hybrid DFT (HSE06) run on GaN (gallium mononitride), N_i–Al_Ga pair, charge +2, spin 1/2, about C1 symmetry, nucleus: Ga with 4 N at 1.92 to 1.97 Å, 5.36 Å from the atom with the most spin (remark: the isotropic part lacks core polarization) finished: A_iso(⁶⁹Ga) = 7.59 MHz, b(⁶⁹Ga) (axial hf term, A∥ = a + 2b) = 0.81 MHz